formula	space group	case	measured	functional	remark	result
orthorhombic Rh6NiPt	Cmmm	-	-	HSE03	-	density of states within about 0.2 eV of the Fermi level 0.794 states/eV per atom; spin polarisation near the Fermi level 5.13 %; largest spin moment on one atom 1.422 μB
beta-SnS	Cmcm	-	SnS (orthorhombic, Pnma): electron mass = 0.45 m_e (density-of-states)	HSE06	-	mean electron mass 0.23 electron masses
cubic Mn4Co8ZnIn3	Pm-3m	-	-	r2SCAN	-	density of states within about 0.4 eV of the Fermi level 0.903 states/eV per atom; spin polarisation near the Fermi level -45.87 %; largest spin moment on one atom 3.590 μB
orthorhombic Cd2SeS	Pmc21	-	-	rSCAN	-	mean electron mass 0.12 electron masses
trigonal Zn5Se4Te	P3m1	-	-	PBEsol	-	density 5.443 g/cm³; mean distance to the nearest neighbour 2.458 Å; lattice constant a 4.043 Å; lattice constant c 33.20 Å; mean distance from the Zn site to its 4 nearest neighbours 2.482 Å
tetragonal Ba2SeH2	I4/mmm	-0.8% uniaxial strain along [100]	-	r2SCAN	-	mean electron mass 0.50 electron masses
fluorite TiO2	Fm-3m	-	TiO2 (phase not stated): band gap = 3.2 eV	HSE03	-	calculated band gap 2.37 eV
PbH4	C2/c	at 2 GPa	-	r²SCAN+D3(BJ)	-	calculated smallest direct gap 4.126 eV
orthorhombic AgZnCdTlS4	Aem2	-	-	PET-OMat-S+D3(BJ) (machine-learned potential)	-	bulk modulus 59 GPa
BaSb3	P21/c	-	-	LDA	-	calculated smallest direct gap 0.677 eV
trigonal W2CoNi2Si4	P3m1	-	-	r2SCAN	-	lattice constant a 3.716 Å; lattice constant c 10.45 Å; density 8.725 g/cm³; mean distance to the nearest neighbour 2.335 Å
Mn2Au3	I4/mmm	-	-	BEEF-vdW	doubtful: it includes the strain energy of another functional's geometry	energy of formation -0.07 eV per atom
monoclinic Ag4Al3GaTe8	Cm	-1.5% uniaxial strain along [001]	-	PBEsol	-	volume 30.0 Å³ per atom
orthorhombic LiAlSe2 (lithium aluminum diselenide)	Fdd2	-	-	HSE06	-	onset of strong absorption (10 per μm) 4.862 eV; reflectance at 589 nm 14.35 %; refractive index at 589 nm 2.220; extinction coefficient at 589 nm 0.000; refractive index at 193 nm 3.056; extinction coefficient at 193 nm 1.481
orthorhombic LiAgCu4Ga2S8	Amm2	-	-	CHGNet 0.3.0 (machine-learned potential)	-	volume 19.3 Å³ per atom
Li2MgPbS4	I-4	-	-	BLYP	-	volume 24.5 Å³ per atom
monoclinic InAl3P2SbAs	Cm	+2% biaxial strain in the (100) plane, other dimensions held	-	optB86b-vdW	-	calculated smallest direct gap 0.671 eV
monoclinic Ti7Fe4Co2	C2/m	-	-	PET-OMat-S (machine-learned potential)	-	volume 13.6 Å³ per atom
orthorhombic Ag2MgGeS2Se2	Fmm2	-	-	MGGAC	-	mean electron mass 0.23 electron masses
monoclinic Au6Sn5	C2/m	-	-	MACE-MPA-0 (machine-learned potential)	-	energy of formation -0.13 eV per atom
RuNi2AgCu4	R-3m	-	-	r2SCAN	-	energy of formation 0.24 eV per atom
trigonal Ta2Cr3C2N3	P3m1	-	-	LAK	-	calculated band gap 0.00 eV
ScHfCoZn	P4mm	spins alternating (110) planes	-	r2SCAN	doubtful	largest spin moment on one atom 1.155 μB
tetragonal WMoO6	P4/mmm	at 7.5 GPa	-	LDA	-	density of states within about 0.2 eV of the Fermi level 0.181 states/eV per atom